Formula; System; Method; Remark; Single stable charge state over the full range of EF in the Si gap [e]
interstitial oxygen near the interface of SiO2 on (001) Si under a biaxial tension of 1.5%; 0.5 Å into the Si from interface 1, bonded to 2 Si at charge 0; HSE06; "one site in one model; shallow levels aren't counted; includes a wider rearrangement of the stack; the defect moves or rebonds away from this site"; 0.00
a regular Hf atom (as a self-trapping site) near the interface of HfO2/SiO2 on Si(001) (model 2); 5.0 Å into the amorphous HfO2 from interface 2, the first interface of SiO2 with HfO2, at a site bonded to 6 O; TASK; "one site in one model; shallow levels aren't counted"; 0.00